Calculated properties

Q: What does rev-vdW-DF2 give for Mo(110) with adsorbed MoCl2?
A: The shortest Mo-Mo bond length at the adsorbate/surface interface is 2.46 Å, the minimum bond length from adsorbed-species chlorine to surface molybdenum is 2.53 Å and the internal Mo-Cl bond length of the adsorbate is 2.38 Å.

Task: estimate the rev-vdW-DF2 result for Mo((CH3)3CN)(N(CH3)2) adsorbed on Si-terminated Mo3Si(110).
Answer: shortest Mo-Mo bond length at the adsorbate/surface interface 2.43 Å, minimum bond length from adsorbed-species molybdenum to surface silicon 2.59 Å, minimum bond length from adsorbed-species nitrogen to surface silicon 1.80 Å, length of the longest C-C bond within the adsorbed species 1.54 Å, maximum Mo-N bond length within the adsorbate 2.20 Å and maximum C-N bond length within the adsorbate 1.49 Å

Task: estimate the rev-vdW-DF2 result for MoO(HCl)NCl3 adsorbed on the Mo/N-terminated (001) surface of β-Mo2N (remark: some starts fell apart, so it may be short-lived).
Answer: shortest Mo-Mo bond length at the adsorbate/surface interface 2.62 Å, minimum bond length from adsorbed-species chlorine to surface molybdenum 2.46 Å, minimum bond length from adsorbed-species nitrogen to surface molybdenum 2.03 Å, minimum bond length from adsorbed-species oxygen to surface molybdenum 1.96 Å, maximum Mo-Cl bond length within the adsorbate 2.78 Å and internal Cl-H bond length of the adsorbate 1.30 Å